Calculated properties

Q: What does r2SCAN + harmonic transition-state theory give for a Si dangling bond (backed by three O) near the interface of SiO2 on Si0.5Ge0.5(001) strained to Si (3.6 Å into the amorphous SiO2 from interface 2, total charge 0, reaction: Si• + H2O → Si-OH + H) (remark: one path at one site in one model; an end point may not be fully relaxed; only H's modes are counted; no tunnelling; not checked against measurements)?
A: The kr,H/kr,D at 125 °C is 1.4 and the kr,H/kr,D at 400 °C is 1.4.

Task: estimate the PBEsol result for the band of the Ge-P stretch of PH2 bonded to Ge (one mode per cell) at the reacting site after the step PH3(g) → PH2* + H* (at the two atoms of one dimer (bare Ge and bare Ge)) on bare silicon (001) surface with a 2×1 reconstruction (2.4 nm² cell) (remark: not checked against measurements; the product may have lower forms; rough, from few k-points).
Answer: total in-plane IR intensity per cell (both components added) 3.9 km/mol

Q: What does DD-PBE0 give for the self-trapped-hole peroxide state (q = +2) in a-In-Ga-Zn-O with In:Ga:Zn = 1:1:2 (on atoms within a few Å of an O site at the top of the valence band, originally bonded to Zn at 1.83 Å, Zn at 1.91 Å, Zn at 1.92 Å) (remark: a learned potential made the glass; not checked against measurements, and a related check on crystals missed; a single hole may be bound too weakly; one site in one model)?
A: The effective U parameter (correlation energy) is 0.10 eV.

Task: estimate the HSE06-D3(BJ)//r2SCAN+rVV10 result for the reaction O-H* + MoCl5 → O-MoCl4* + HCl on methylated amorphous SiO₂ with 2.8 × 10¹⁴ Si-CH₃/cm² and 1.4 × 10¹⁴ OH/cm² (SiOCH model) (1.45 nm² cell) (remark: not checked against measurements; one patch of a glass that a learned potential made; the slab may have a lower form).
Answer: reaction energy before product desorption, relative to the separated reactants -0.86 eV, reaction energy including product desorption, relative to the separated reactants -0.54 eV and reaction energy for desorption of the gaseous product 0.33 eV

Task: estimate the RPBE//rev-vdW-DF2 result for the reaction Cu(hfac)(cod)* → Cu(CF3C(O)CC(CF3)O)(cod)* + H* on Cu(111) (cod: 1,5-cyclooctadiene, hfac: hexafluoroacetylacetonate) (remark: only an estimate, as no saddle converged).
Answer: transition-state level on the energy profile, with the gas-phase reactant as zero 2.85 eV

Q: What does rev-vdW-DF2 give for CH₃NH(a) → CH₃(a) + NH(a) on the molybdenum (110) surface?
A: The breaking C-N bond distance at the TS is 1.95 angstrom, the absolute value of the transition-state imaginary frequency, frozen slab is 624 cm^-1, the net adsorbate charge at the transition state from Bader analysis is -0.77 e and the ZPE correction to Ea,fwd is -0.14 eV.

Q: What does r2SCAN+rVV10 on rev-vdW-DF2 geometries give for an ordered monolayer of the alcohol C18H38O (R-OH → RO* + H*, R = octadecyl, H* on a surface anion) on α-Al₂O₃ (surface orientation (0001), no adsorbates) (remark: not checked against measurements; a small difference, which magnifies errors)?
A: The grafting energy per additional molecule between grafting densities of 2.56 and 3.41 nm⁻² (negative = favourable) is -3.5 eV and the grafting energy per additional molecule between grafting densities of 3.41 and 5.11 nm⁻² (negative = favourable) is -2.6 eV.

Task: estimate the LDA result for P21/c-phase HfO₂ with 6.25% of the cation sites taken by V and 3.12% of the anion sites taken by N (stress-free, one quasi-random Hf30V2O62N2 cell) (remark: not checked against measurements).
Answer: total energy difference with respect to the polar Pca2_1 polymorph -54.6 meV per formula unit

Q: What does transition-state theory on ωB97M-V//r2SCAN+rVV10 with a CCSD(T) cluster correction give for the reaction SiCl2(g) + Cl* → SiCl3* (insertion in a surface bond) at a surface Si atom on Cl-passivated Si₀.₅Ge₀.₅(001)-(2×1) strained to the Si lattice constant (−2.0%) (2.36 nm² cell) (remark: not checked against measurements; one random arrangement of the alloy)?
A: The log10 of the rate coefficient in s⁻¹ for crossing the barrier out of the adsorbed state at 800 °C is 9.0.

Q: What does one-shot HSE06 on r2SCAN+rVV10 orbitals and geometries give for a free-standing (110) film of 3 cation layers cut from tetragonal (P42/nmc) HfO2 (indexed on a 3.6 × 3.6 × 5.2 Å cell, bare) (remark: not checked against measurements)?
A: The parent-crystal ΔE vs. bulk monoclinic (P21/c) is 155.5 meV per cation.

Task: estimate the transition-state theory on optB88-vdW//r2SCAN+rVV10 (no better than guessing on published processes) result for the initial uptake of trimethylaluminium after the inhibitor aniline (100 Pa; a layer with a one-molecule gap in each cell wherever it stays) on clean W(110) surface versus an a-SiO₂ surface with 4.1 OH groups per nm² (precursor at 10 Pa) (remark: r2SCAN+rVV10 missed its lab check on sticking probabilities; first steps on ideal surfaces, not a film's selectivity; one patch of a glass that a learned potential made; the limits are for a further step that takes 1 s or no time; the slab has a lower form; this approach missed its lab check on selectivity; uptake on W(110) may be too high).
Answer: lower bound on the base-10 logarithm of the uptake rate on W(110) relative to SiO₂ at 350 °C -1.2 and upper limit of log10 of the uptake rate on W(110) over that on SiO₂ at 350 °C 0.0

Task: estimate the LAK on r2SCAN geometries result for an O atom (bonded to 2 In and 2 Zn; 3.28 Å from the defect) at interstitial H (charge -1; as H on metal; nearest metals Zn at 1.6 Å, Zn at 1.7 Å, In at 3.0 Å, Zn at 3.3 Å and In at 3.4 Å) in indium zinc oxide (amorphous, 2 In per 1 Zn) (remark: such values missed their lab check; a learned potential made the glass; usually not the lowest form at this charge).
Answer: NQCC C_Q for ¹⁷O 2.38 MHz

Q: What does ωB97M-V//ωB97X-D3(BJ) give for the gas-phase dissociative ionization e⁻ + Sn(CH2Ph)Cl3 → Sn(CH2Ph)Cl2⁺ + Cl + 2 e⁻ (remark: not checked against measurements)?
A: The Eth (thermochemical, 0 K) is 11.18 eV.

Q: What does harmonic transition-state theory on RPBE//rev-vdW-DF2 give for the formation of TiBr₃* and an adsorbed nitrogen atom from TiNBr₃* on nitrogen/titanium-terminated TiN(100) (remark: the saddle has no imaginary mode on a rigid slab)?
A: The log10 of the rate constant of the forward reaction in s⁻¹ at 200 °C is -14.5, the log10 of the rate constant of the forward reaction in s⁻¹ at 300 °C is -9.7, the log10 of the rate constant of the forward reaction in s⁻¹ at 400 °C is -6.4 and the log10 of the backward rate constant in site⁻¹ s⁻¹ at 300 °C and unit coverages is 11.0.

Task: estimate the ωB97M-V//ωB97X-D3(BJ) result for the reaction CClI(g) + e⁻ → CCl(g) + I⁻(g) (remark: not checked against measurements).
Answer: Eth (thermochemical, 0 K) -1.10 eV

Task: estimate the r²SCAN result for an O atom (bonded to 4 Zn; 3.40 Å from the defect) at interstitial H (charge -1; as a hydroxyl; nearest metals Zn at 2.4 Å, Zn at 2.5 Å, Zn at 2.5 Å, Zn at 2.6 Å and Zn at 2.7 Å) in indium zinc oxide (amorphous, 1 In per 5 Zn) (remark: such values missed their lab check; a learned potential made the glass; metals trap two of the electrons, and in HSE06 such forms are almost never as stable as charge +1; includes a lasting rearrangement of the glass).
Answer: NQCC C_Q for ¹⁷O -2.08 MHz and asymmetry parameter of the nuclear quadrupole interaction 0.88

Q: What does r2SCAN+rVV10//rev-vdW-DF2 give for the formation of ring-opened BBB* from cyclo[BBB]* on ruthenium (10-15) (remark: the same calculation in rev-vdW-DF2 missed its lab check)?
A: The intrinsic activation energy of the surface step, from the adsorbed reactant is 0.28 eV.

Task: estimate the ωB97X-D3(BJ) result for gaseous Si(OH)3⁻ (singlet, anion of: trihydroxosilicon).
Answer: Hirshfeld charge q(Si) -0.10 e, minimum Hirshfeld charge of any OH ligand -0.31 e and most positive Hirshfeld (stockholder) charge on a coordinated OH group -0.29 e

Q: What does scalar-relativistic r2SCAN give for a neutral Ga atom interacting with a neutral Pb atom in vacuum (lowest electronic state found, relative to the separate atoms) (remark: not checked against measurements; lacks spin-orbit coupling, which matters here)?
A: The pair interaction energy at an interatomic distance of 1.1 Å is 133.7 eV, the pair interaction energy at an interatomic distance of 1.2 Å is 84.31 eV, the pair interaction energy at an interatomic distance of 1.3 Å is 53.67 eV, the pair interaction energy at an interatomic distance of 1.4 Å is 34.31 eV, the pair interaction energy at an interatomic distance of 1.5 Å is 21.86 eV and the pair interaction energy at an interatomic distance of 1.6 Å is 13.75 eV.

Q: What does PBEsol give for tetragonal P42/nmc ZrO₂ with Ti substituting 18.8% of the cations (stress-free, one quasi-random Zr26Ti6O64 cell) (remark: the same calculation in r2SCAN+rVV10 missed its lab check; the tetragonal cell is distorted, and is tetragonal only on average)?
A: The tr(ε^S)/3 (static, relative) is 43.0, the smallest principal component of the clamped static dielectric tensor is 21.0, the intermediate principal clamped static permittivity ε^S is 51.1 and the largest principal static dielectric constant at fixed strain is 56.8.

Q: What does HISS give for a near-interface V_O at the cation-terminated In₀.₅Ga₀.₅As(001)/Al₂O₃ interface (0.8 Å into the amorphous Al2O3 from interface 2, the lower cation-terminated (001) face of In0.5Ga0.5As against Al2O3, at a site bonded to 1 Al + 1 Ga + 1 In, Fermi level at the VBM of In0.5Ga0.5As, against O2 molecules) (remark: one site in one model; includes a wider rearrangement of the stack; not checked against measurements)?
A: The E^f (q = +1) is 4.57 eV, the E^f (q = 0) is 4.50 eV, the E^f (q = -1) is 5.66 eV and the E^f (q = -2) is 6.85 eV.

Q: What does transition-state theory on r2SCAN+rVV10 give for the reaction N-H* + Hf(MeCp)2Me2 → N-Hf(MeCp)Me2* + MeCpH (Hf(MeCp)2Me2 = dimethylbis(methylcyclopentadienyl)hafnium) on NH₂/NH-terminated amorphous Si₃N₄ (4.3 NH₂/nm², 4.3 NH/nm²) (2.33 nm² cell, gas at 10 Pa) (remark: this method missed its lab check on sticking probabilities; its edge-sharing tetrahedra may be unusually reactive; one patch of a glass that a learned potential made; the slab has a lower form; with estimated vibrations)?
A: The log10 of the forward prefactor in s⁻¹ at 250 °C, with the adsorbed state as the initial state is 10.8 and the log10 of the rate constant from the adsorbed state in s⁻¹ at 250 °C is -6.8.

Task: estimate the B2GP-PLYP-D3(BJ)//ωB97X-D3(BJ) result for gaseous BH2(OiPr) (name: isopropoxyborane) (remark: not checked against measurements).
Answer: ionisation energy (vertical) 11.16 eV and first adiabatic ionization energy 10.04 eV

Task: estimate the BEEF-vdW on rev-vdW-DF2 geometries result for an ordered monolayer of the carboxylic acid C19H38O2 (R-COOH → RCOO* + ½ H2, R = octadecyl) on pristine Ir(111) (5.24 molecules per nm², 1 per cell) (remark: not checked against measurements; a thicker slab probably binds a little more strongly).
Answer: ΔE_rxn per molecule (vs uncoated surface + gas, negative if favourable) -1.60 eV